{"compound": "CaAuAg", "space_group": "Imma", "method": "r2SCAN", "formation energy from the elements [eV per atom]": -0.5}